Task: estimate the r2SCAN meta-GGA result for Yb2NCl3 (P-1).
Answer: mean Bader effective charge QB of Yb 1.71 e, mean Bader effective charge QB of N -1.07 e and mean Bader effective charge QB of Cl -0.78 e

Q: What does r²SCAN+rVV10 give for W2Te3Se (Pm)?
A: The single-crystal elastic constant C46 is -5.1 GPa.

Q: What does r2SCAN meta-GGA give for MgS2 (Pa-3)?
A: The E(VB) − E(VB−1) is 0.00 eV.

Task: estimate the r2SCAN meta-GGA result for SrLa2YRu (P4/mmm).
Answer: interband ε2 at 0.5 eV 57, interband ε2 at 0.75 eV 38, interband ε2 at 1 eV 29, interband ε2 at 1.25 eV 23, interband ε2 at 1.5 eV 20 and interband ε2 at 2 eV 13

Q: What does r²SCAN+rVV10 give for Ba2NiNpS5 (Cmc2_1)?
A: The Ba 5p orbital occupancy per atom is 6.0, the barium 5p band centre (filled states only, valence band top at zero) is -12.30 eV, the Ni 3d orbital occupancy per atom is 8.4, the nickel 3d band centre (filled states only, valence band top at zero) is -2.66 eV, the Np 6d orbital occupancy per atom is 2.4 and the Np 5f orbital occupancy per atom is 3.9.

Task: estimate the r2SCAN meta-GGA result for CaY3Ru (C2/m).
Answer: unsigned quadrupole coupling constant (QCC) of Ru 69.9 MHz and frequency of the uppermost Ru NQR line 18.9 MHz

Q: What does r2SCAN meta-GGA give for ScNb2Zn6 (P6/mmm)?
A: The μ_0M_s is 0.041 T and the P(EF) is -4 %.

Q: What does r2SCAN meta-GGA give for AgAu2Bi (P4/mmm)?
A: The NN Ag–Au separation is 3.06 Å and the NN Au–Bi separation is 3.06 Å.